We ran LAK with a full core hole on r2SCAN geometries on the mean spectrum of 8 random O atoms in amorphous InGaZnO4 of low density (5.53 g/cm³) (defect-free, quenched sample 1, 1 eV broadening, energy scale calibrated to ZnO's measured peak) (remark: not checked against measurements; a learned potential made the glass) and found that its O K-edge XANES peak cross-section (only peak) is 0.91 Mb.